Simulation summary

[PW91] (100) tetragonal Li2Ca surface (I4/mmm, no. 139), 9.5 Å thick layer: WF = 2.90 eV
[PBE] (100) monoclinic NiCoGeSi surface (P2_1, no. 4), 9.1 Å thick layer: WF = 4.53 eV